TaAg3 (P-6m2) / DFT (PBEsol) / elastic constant C13 85.25 GPa / elastic constant C33 225.4 GPa / elastic constant C44 34.72 GPa / Poisson's ratio (Hill average) 0.365 / longitudinal speed of sound in a polycrystal 3.996 km/s / transverse speed of sound in a polycrystal 1.843 km/s